Computed values

A substitutional S impurity at the N site (next to 6 Ta) in Ta₃MoN₂ (space group #156) (1/8 substitution) was studied in r²SCAN, where its density of states within about 0.4 eV of the Fermi level equals 0.541 states/eV per atom. Within HSE, a neutral missing Si atom (next to 6 Hf and 3 Pd) in HfPdSi (space group #11) (36-atom supercell) is found to have a density of states within about 0.4 eV of the Fermi level of 0.275 states/eV per atom. A neutral missing P atom (site 1 of 3) in W₂P₃ (space group #12) (30-atom supercell) was studied in HSE, where its density of states within about 0.4 eV of the Fermi level equals 0.306 states/eV per atom. Hg substituting for Al (next to 2 Al and 6 Cu) in Ca2Cu7Al3 (space group P2/m) (1 in 6) was studied in HSE, where its density of states within about 0.4 eV of the Fermi level equals 0.353 states/eV per atom. Within SCAN+rVV10, Ti7AgC8 (space group P4/mmm) (far pair) is found to have a density of states within about 0.4 eV of the Fermi level of 0.213 states/eV per atom. Within r²SCAN, a substitutional Ta impurity at the Y site in YSc₄O (space group #63) (1/4 substitution) is found to have a density of states within about 0.4 eV of the Fermi level of 0.968 states/eV per atom. Within GGA-PBEsol, a substitutional Cr impurity at the Mn site in orthorhombic MnAl₆ (1/4 substitution) is found to have a density of states within about 0.4 eV of the Fermi level of 0.405 states/eV per atom. A substitutional Ni impurity at the Cu site in ZrCuGe (space group #129) (1/8 substitution) was studied in r²SCAN, where its density of states within about 0.4 eV of the Fermi level equals 0.388 states/eV per atom. A neutral Y-on-La antisite (next to 8 La and 4 Y) in MgLa2Y (space group P4mm) (32-atom cell) was studied in HSE, where its density of states within about 0.4 eV of the Fermi level equals 1.072 states/eV per atom. Within r²SCAN, a neutral Ga-on-Hf antisite in Hf₃Co₂Ga₄ (space group #143) (27-atom supercell) is found to have a density of states within about 0.4 eV of the Fermi level of 0.483 states/eV per atom. Ca2InBi5 (space group I4/mmm) was studied in TM, where its density of states within about 0.4 eV of the Fermi level equals 0.500 states/eV per atom. Within r²SCAN+SOC, a substitutional Cd impurity at the Zn site in SrPtZn (space group #62) (25% Cd-doped) is found to have a density of states within about 0.4 eV of the Fermi level of 0.338 states/eV per atom. Within HISS, a substitutional In impurity at the Pd site in Y₄Pd₂Ag (space group #166) (1/8 substitution) is found to have a density of states within about 0.4 eV of the Fermi level of 0.564 states/eV per atom. Within r²SCAN, VRhSb (space group #216) is found to have a density of states within about 0.4 eV of the Fermi level of 0.710 states/eV per atom, a spin polarisation near the Fermi level of 92.81 % and a largest spin moment on one atom of 1.266 μB. Within GGA-PBEsol, a neutral missing Pt atom in HfPtNiZn (space group #216) (32-atom supercell) is found to have a density of states within about 0.4 eV of the Fermi level of 0.595 states/eV per atom. Ir substituting for V in a sheet of PdV2Te6 (1 in 6) was studied in LDA, where its density of states within about 0.4 eV of the Fermi level equals 0.641 states/eV per atom, its spin polarisation near the Fermi level equals -2.83 %, its net spin moment of the cell equals 1.089 μB and its largest spin moment on one atom equals 0.371 μB. Mo₂Ga₂C (space group #194) was studied in GGA-PBEsol, where its density of states within about 0.4 eV of the Fermi level equals 0.406 states/eV per atom, its shear modulus (Hill average) equals 92.24 GPa, its Young's modulus (Hill average) equals 234.2 GPa, its elastic constant C11 equals 270.4 GPa, its elastic constant C12 equals 77.35 GPa and its elastic constant C13 equals 122.8 GPa. Within mBEEF, PtSeTe (space group #156) is found to have a density of states within about 0.4 eV of the Fermi level of 0.336 states/eV per atom. BaSrMgPd (space group #160) was studied in GGA-PBEsol, where its density of states within about 0.4 eV of the Fermi level equals 0.756 states/eV per atom. Zr5SnSb2 (space group C2/c) was studied in HSE, where its density of states within about 0.4 eV of the Fermi level equals 0.595 states/eV per atom. A neutral H interstitial in NaSrTa2O6 (space group Cmmm) (30-atom cell) was studied in r²SCAN, where its density of states within about 0.4 eV of the Fermi level equals 0.157 states/eV per atom. IrAlO₄ (space group #109) was studied in GGA-PBEsol, where its density of states within about 0.4 eV of the Fermi level equals 0.327 states/eV per atom. A neutral Hf-on-Rh antisite in HfRh₂Ga (space group #123) (32-atom supercell) was studied in r²SCAN, where its density of states within about 0.4 eV of the Fermi level equals 0.445 states/eV per atom. A substitutional P impurity at the Se site in Hf₃S₄SeTe (space group #8) (1/4 substitution) was studied in rVV10, where its density of states within about 0.4 eV of the Fermi level equals 0.114 states/eV per atom. A neutral missing Ni atom in VNiGa (space group #107) (27-atom supercell) was studied in r²SCAN, where its density of states within about 0.4 eV of the Fermi level equals 0.713 states/eV per atom. A neutral native Zn interstitial in SrMg₄AgZn₂ (space group #166) (32-atom supercell) was studied in LDA, where its density of states within about 0.4 eV of the Fermi level equals 0.431 states/eV per atom. Mo₅Si₃ (pentamolybdenum trisilicide) (space group #15) was studied in r²SCAN, where its density of states within about 0.4 eV of the Fermi level equals 0.609 states/eV per atom. Within r²SCAN, Zr6CN2 (space group P-31m) is found to have a density of states within about 0.4 eV of the Fermi level of 0.750 states/eV per atom. Within BEEF-vdW, a neutral missing Pb atom in Zr₆Pb₂O (space group #128) (36-atom supercell) is found to have a density of states within about 0.4 eV of the Fermi level of 0.865 states/eV per atom. Within r²SCAN+D3(BJ), a substitutional Bi impurity at the Te site in ordered SnS₁.₅Te₀.₅ (space group #156) (1/4 substitution) is found to have a density of states within about 0.4 eV of the Fermi level of 0.233 states/eV per atom. A neutral missing La atom in LaAgZn₂ (space group #225) (32-atom supercell) was studied in AM05, where its density of states within about 0.4 eV of the Fermi level equals 0.586 states/eV per atom. Within HSE, a neutral missing Ga atom (next to 6 Ga and 6 Ti) in TiNbGaC (space group #187) (32-atom supercell) is found to have a density of states within about 0.4 eV of the Fermi level of 0.303 states/eV per atom.